| Crystal | Symmetry | Case | Functional | Remark | Result |
|---|---|---|---|---|---|
| CoSI | C2/m, #12 | sheet, 1 layer | evGW0@r2SCAN | - | calculated lowest direct bandgap 2.340 eV |
| Bi3SbSTe5 | Cm | - | HISS | - | calculated maximum gap around the Fermi energy 0.741 eV; calculated highest occupied to lowest unoccupied eigenvalue gap 0.741 eV |
| pyroxene-type GaBiO3 | - | - | HSE06 | - | calculated band gap 3.1 eV |
| VTaIn6O8 | Pmm2, #25 | - | LDA+U | doubtful: it includes the strain energy of another functional's geometry | mixing energy relative to In3VO4 and In3TaO4 in the Imm2 structure 12.14 meV atom⁻¹ |